Within DFT-r2SCAN, In6P5As (C2) is found to have a calculated bandgap of 0.86 eV.
PbHgSe2 (P3m1) was studied in DFT-PBEsol, where its calculated bandgap equals 0.36 eV.
Within DFT-PBEsol, MgZnGa(110) surface (C2/m) (11.1 Å thin film) is found to have a calculated bandgap of 0.00 eV.
BaSr3Sn2Te6 (P1) was studied in SOGGA, where its calculated bandgap equals 1.51 eV.
A (110)-cut slab of V4WRu (~8 Å thick, outermost Ru replaced by Os) was studied in HSE12, where its calculated bandgap equals 0.00 eV.
Within DFT-HSE06, VWGeSi3(110) surface (P4mm) (9.0 Å thin film) is found to have a calculated bandgap of 0.00 eV.
HfTa5Mo4(110) surface (P4/mmm) (6.8 Å thin film) was studied in HSE12, where its calculated bandgap equals 0.00 eV.
Within vdW-DF3-opt2, Sc3Ru2Ni(110) surface (P4/mmm) (4.5 Å thin film) is found to have a calculated bandgap of 0.00 eV.
Within WC, MnFe5 (P6/mmm) is found to have a calculated bandgap of 0.00 eV.
IrSnS4 (P2/m) was studied in HSE06+D3(BJ) (remark: doubtful: the cells may differ in a second way, such as a distortion that only some of them made, so their differences needn't come from the stated change), where its calculated bandgap equals 0.00 eV.
Within HSE12, Mg2HgS3(010) surface (Fdd2) (6.1 Å thin film) is found to have a calculated bandgap of 3.64 eV.
Within DFT-r2SCAN, Sr2ZnPBi(010) surface (P21/m) (4.5 Å thin film) is found to have a calculated bandgap of 1.40 eV.
Within DFT-PBEsol, MgCdHgS3(010) surface (Imm2) (4.1 Å thin film) is found to have a calculated bandgap of 1.91 eV.
Ga2NAs(11-20) surface (R3m) (5.4 Å thin film) was studied in r2SCAN+rVV10, where its calculated bandgap equals 0.59 eV.
Within DFT-HSE06, PBr5 (phosphorus(V) bromide) (Pbcm) is found to have a calculated bandgap of 2.71 eV.
A two-dimensional structure of At2Br (C2) (4L) was studied in TASK, where its calculated bandgap equals 1.33 eV.
Within HISS, Sr2CaZn9 (C2/m) is found to have a calculated bandgap of 0.00 eV.
ZrSnS2Te2 (Pm) was studied in rVV10, where its calculated bandgap equals 0.00 eV.
Within HSE12, MgIrGe(100) surface (P4/nmm) (10.2 Å thin film) is found to have a calculated bandgap of 0.00 eV.
Within DFT-HSE06, the (100) surface of ThCr2Si2-type TbFe2Ge2 (I4/mmm) (4.0 Å film) is found to have a calculated bandgap of 0.00 eV.
Within DFT-HSE06, V4C3(11-20) surface (R-3m) (4.3 Å thin film) is found to have a calculated bandgap of 0.00 eV.
Ca3La2 (R-3m) was studied in DFT-HSE06, where its calculated bandgap equals 0.00 eV.
Within DFT-HSE06, the (10-10) surface of Hf3RhAu2Al3 (P-62m) (17.3 Å film) is found to have a calculated bandgap of 0.00 eV.
Within DFT-HSE06, Mg2Au4AgAl(11-20) surface (R-3m) (11.4 Å thin film) is found to have a calculated bandgap of 0.00 eV.
Within DFT-HSE06, CsCdBiBr6(11-20) surface (P312) (10.9 Å thin film) is found to have a calculated bandgap of 4.03 eV.
Experimentally, bulk AuAl (monoclinic B31, P21/m) has a band gap of 0 eV (metallic, no gap). Within PBEsol+D3(BJ), AuAl(101) surface (I4/mcm) (10.5 Å thin film) is found to have a calculated bandgap of 0.00 eV.
Within DFT-HSE06, Y2Co3Ge(10-10) surface (P63/mmc) (13.4 Å thin film) is found to have a calculated bandgap of 0.00 eV.
The (0001) surface of VRu3 (P63/mmc) (8.4 Å film) was studied in HISS, where its calculated bandgap equals 0.00 eV.
A (0001)-cut slab of Ca3Mg4Y2 (roughly 10 angstroms thick, using the ordered phase's crystallographic axes) was studied in PBEsol+SOC, where its calculated bandgap equals 0.00 eV.
A two-dimensional structure of Al2Si2P3Br3 (P31m) (layer number N = 1) was studied in GW (G0W0 from r2SCAN), where its calculated bandgap equals 4.21 eV.
Within DFT (LDA), MgAgF4(001) surface (P21/c) (8.1 Å thin film) is found to have a calculated bandgap of 0.00 eV.
Within HISS, a sheet of SbP (R3m) (1 layer) is found to have a calculated bandgap of 2.67 eV.